Simulation summary

- low quartz (silica), carbon substitutional on silicon paired with a fluorine substitutional on oxygen (C$_{\mathrm{Si}}$–F$_{\mathrm{O}}$), charge +1, atom: F with 1 Si at 1.60 Å, part of the defect: PBEsol ΔSCF on r2SCAN geometries (remark: such values missed their lab check, which had only other elements) ΔE$_{B}$(F 1s) relative to F_O (q = +1) -2.70 eV